{"formula": "WFe5Al2", "sg": "R-3m, No. 166", "xc": "revTPSS", "formation energy per atom [eV per atom]": -0.20}